Calculated properties

Task: estimate the DFT-r2SCAN result for a neutral missing Ag atom (next to 6 Ag and 6 Pd) in orthorhombic Pd7Ag5 (space group Pmm2) (36-atom supercell, Pd-rich conditions).
Answer: defect formation energy 1.07 eV

Q: What does r²SCAN+D3(BJ) give for substitutional Sc on the W site in hexagonal ordered W0.25Mo0.75Se2 (space group P-6m2) (sublattice concentration 1/4)?
A: The substitutional energy is -0.49 eV.

Task: estimate the DFT-HSE06 result for the (110) facet of cubic Rb2AgNiF6 (space group Fm-3m) (11.9 Å slab).
Answer: magnetic moment per atom 0.10 Bohr magnetons per atom

Task: estimate the DFT-HSE06 result for the (11-20) facet of hexagonal KTe (space group P63/mmc) (5.6 Å slab).
Answer: calculated direct gap Eg,dir 1.859 eV

Task: estimate the DFT-PBEsol result for the (100) facet of orthorhombic CrRu3 (space group Imm2) (6.7 Å slab) (remark: doubtful).
Answer: surface energy γ 3.50 J m⁻²

Task: estimate the SOGGA result for rhombohedral VMo4 (space group R-3m).
Answer: N(E) within ~0.4 eV of EF 0.566 states/eV per atom

Task: estimate the DFT-r2SCAN result for substitutional Mn on the Cu site in tetragonal Ba2MgCu2 (space group P4/mbm) (12.5% Mn doping).
Answer: lattice parameter a 8.386 Å, c-axis length 4.477 Å, average distance from the dopant site to its nearest neighbor 2.516 Å and lattice volume change on a per-atom basis 3.086 %

Task: estimate the DFT-PBEsol result for the (110) facet of monoclinic LiTlHgTe2 (space group C2/m) (8.6 Å slab).
Answer: surface energy γ 0.29 J m⁻²